a single Mg atom adsorbed on Si(111) with a monolayer of H (one atop each top-layer Si atom) (unreacted adsorbed state) was studied in rev-vdW-DF2 (remark: the same calculation in r2SCAN+rVV10 missed its lab check), where its energy required to remove the adatom from the surface to vacuum as a free atom equals 0.14 eV.